When V_O in a-In-Ga-Zn-O (In:Ga:Zn = 10:1:1) (mean over samples) is calculated with r2SCAN + transition-state theory (remark: a learned potential made the glass; not checked against measurements), the common logarithm of the defect's diffusion coefficient in cm² s⁻¹, charge state +2, 100 °C is -18.9, the common logarithm of the defect's diffusion coefficient in cm² s⁻¹, charge state +2, 200 °C is -15.3 and the common logarithm of the defect's diffusion coefficient in cm² s⁻¹, charge state +2, 300 °C is -13.0.